## GeSiC2 [P-4m2], +2.4% biaxial strain in the (001) plane
PET-OMAD-S (machine-learned potential) results
ΔE vs. the undeformed cell: 14.18 meV/atom
mean biaxial stress (tension positive): 8.322 GPa

## MgO2 [Pa-3], -4.5% biaxial strain in the (001) plane
r²SCAN results
ΔE vs. the undeformed cell: 40.15 meV/atom
mean biaxial stress (tension positive): -16.21 GPa

## cesium zinc phosphide Cs4ZnP2 [R-3m], +1.6% biaxial strain in the (0001) plane, other dimensions held
PBEsol results
ΔE vs. the undeformed cell: 2.233 meV/atom
mean biaxial stress (tension positive): 0.525 GPa

## Al2BAs3 [Imm2], +1% biaxial strain in the (100) plane, other dimensions held
r²SCAN results
ΔE vs. the undeformed cell: 2.884 meV/atom
mean biaxial stress (tension positive): 2.301 GPa

## Ca5Se4Te [I4/m], -1% biaxial strain in the (001) plane
PBEsol results
ΔE vs. the undeformed cell: 2.137 meV/atom
mean biaxial stress (tension positive): -1.329 GPa

## chalcopyrite ZnSiN2, -0.5% biaxial strain in the (001) plane
PET-OMAD-S (machine-learned potential) results
ΔE vs. the undeformed cell: 0.429 meV/atom
mean biaxial stress (tension positive): -1.344 GPa

## Cu2Ba2STeSe [Cm], +2% biaxial strain in the (001) plane, other dimensions held
PET-MAD-S 1.6 (machine-learned potential) results
ΔE vs. the undeformed cell: 6.381 meV/atom
mean biaxial stress (tension positive): 1.891 GPa

## calcium tin sulfide CaSn2S3 [I4/mmm], +1% uniaxial strain along [100]
vdW-DF3-opt2 results
ΔE vs. the undeformed cell: 0.508 meV/atom
uniaxial stress σ (positive in tension): 0.740 GPa